Q: What does DFT-PBEsol give for Ga4PAs2Sb in Cm?
A: The calculated band gap is 0.0 eV.

Q: What does DFT-PBE give for RuHfN$_2$ in No. 156 (with the lattice vectors of HfNbN$_2$)?
A: The mean Fermi velocity is 2.284 10⁵ m/s.